Simulation summary

am-InGaZnO4, O atom (bonded to 1 In, 1 Ga and 1 Zn; 2.95 Å from the defect) at an O vacancy holding one H (charge -1; as H on metal; the missing O was bonded to 2 Ga and 1 Zn; nearest metals Ga at 1.9 Å, Zn at 2.1 Å, Ga at 2.7 Å, Ga at 3.1 Å and Zn at 3.4 Å) by DFT-r2SCAN (remark: such values missed their lab check; a learned potential made the glass; it may ionize in a larger cell; metals trap two of the electrons, and in HSE06 such forms are almost never as stable as charge +1) -> oxygen-17 quadrupolar coupling C_Q 3.69 MHz, electric field gradient asymmetry parameter 0.53